- C10H16N4O7Zn (P-1): r2SCAN+rVV10 m_e* at 7° from the ab-plane normal 3.6 m0, electron effective mass at 10° from the b axis 7.4 m0, electron effective mass at 13° from the normal to the bc plane 9.3 m0